With DFT-r2SCAN, we obtain for Zr5TaRh6 (space group C2/m) a bulk modulus K of 182 GPa. Calculations on Sc2GaAl2 (space group Amm2) with DFT-r2SCAN yield a bulk modulus K of 87 GPa.